DFT results

Task: estimate the PBE+D3 result for MgZnO2 (P3m1) (remark: doubtful: it includes the strain energy of another functional's geometry).
Answer: ΔH_f -2.09 eV/atom

Task: estimate the LDA result for Cd2HgF6 (P-3m1).
Answer: ΔH_f -2.28 eV/atom

Q: What does PBEsol give for a sheet of VS2 (remark: doubtful: it includes the strain energy of another functional's geometry)?
A: The ΔH_f is -0.95 eV/atom.

Task: estimate the PBEsol result for tetragonal rhenium molybdenum oxide ReMoO₆ (P4mm) (remark: doubtful).
Answer: ΔH_f -1.83 eV/atom